First-principles data

1. rhombohedral Bi2TeS2 in R3m, Vac_{S}, site 3a: 0 0 0.83: r²SCAN+rVV10 with HSE06 band edges (remark: further charges may be stable) (2+/0) CTL above the VBM 0.95 eV, (2+/0) CTL below the CBM 0.20 eV
2. θ-aluminium oxide in C2/m, hydrogen hopping between interstitial positions, singly positive: r²SCAN migration energy along [0 1 0] 0.32 eV, upper limit of the migration energy within the (2 0 -1) plane 1.35 eV, upper bound to the energy barrier for migration in three dimensions 1.38 eV
3. CdZnS2 in Pmc21, Zn vacancy: r²SCAN with HSE06 band edges (remark: further charges may be stable) number of unpaired electrons per defect of charge +2 0.00, number of unpaired electrons per defect of charge -1 1, number of unpaired electrons per defect of charge -2 0.00
4. LaCuSe2 in P21/c, Mg on La's site, in the growth that favours it most: r²SCAN with HSE06 band edges (remark: further charges may be stable) ΔH_f (E_F = E_VBM + E_g/2) 0.71 eV
5. orthorhombic Na3BeAlSi2O8 in P2_12_12, (0 0 1) slab, top layer BeO2, then 2 Na: r²SCAN perpendicular relaxation of the outermost beryllium atoms away from the slab's central plane -0.67 angstrom, perpendicular relaxation of the outermost oxygen atoms away from the slab's central plane 0.12 angstrom
6. alpha-yttrium, (10-10) slab, top layer Y, then Y: r²SCAN workfunction 3.30 eV [experiment: Y (hcp, P63/mmc): work function = 3.1 eV (polycrystal)]
7. CaCuO2 in P4/mmm, (100) surface, ending in CaO over CuO, from the bulk band edges: r²SCAN ionisation energy 3.35 eV
8. Pd7Se2 in P21/c, (10-4) surface, ending in Se over 2 Pd: r²SCAN isotropic part of the surface stress tensor (positive for tension) 2.4 N/m
9. tetragonal LaPt2Si2 in P4/nmm, (1 0 1) slab, top layer a half layer of La, then PtSi: r²SCAN isotropic part of the surface stress tensor (positive for tension) 1.6 N/m
10. monoclinic PaSe2S in P2_1/m: r²SCAN+rVV10 monolayer thickness excluding van der Waals radii 6.01 angstrom, bulk interlayer spacing 9.08 angstrom, minimum interlayer atom–atom distance 3.91 angstrom
11. paralstonite Ba0.5Ca0.5CO3, F_{O}, on the 6g position, fractional coordinates 0.18, 0.65, 0.18: r²SCAN with HSE06 band edges (+/-) CTL above the VBM 3.07 eV, (+/-) CTL below the CBM 3.03 eV
12. tetragonal magnesium boronitride in P4/mmm, Vac_{N}, Wyckoff 1c, x = 0.5, y = 0.5, z = 0, in the chemical potential limit that most favors the defect: r²SCAN with HSE06 band edges (remark: further charges may be stable) ΔH_f (E_F = E_VBM + E_g/2) -0.15 eV
13. defect zinc-blende Si3P4, vanadium-for-silicon substitution, at the defect's most favorable μ limit: r²SCAN with HSE06 band edges defect formation energy of the +1 charge state for E_F at the valence band edge 2.01 eV, defect formation energy of the 0 charge state for E_F at the valence band edge 1.75 eV, defect formation energy of the -1 charge state for E_F at the valence band edge 2.79 eV
14. alpha-calcium difluoride, Vac_{Ca}-Na_{Ca} complex: HSE06 (remark: Na_Ca–v_Ca(-3) may not be converged; shallow levels aren't counted) minimum stable charge -3 e
15. cubic strontium disilicide, (1 0 0) slab, top layer Si, then Sr: r²SCAN isotropic part of the surface stress tensor (positive for tension) 0.9 N/m
16. orthorhombic MgInBr3 in Pnma, (1 0 0) slab, top layer In, then Br, Br, Mg, In, Br, Br and Mg: r²SCAN+rVV10 perpendicular relaxation of the outermost indium atoms away from the slab's central plane -0.21 angstrom